Simulation summary

RhPtSi (F-43m), Al substituting for Pt, 1 in 8; r²SCAN+rVV10; density of states within about 0.4 eV of the Fermi level: 0.239 states/eV per atom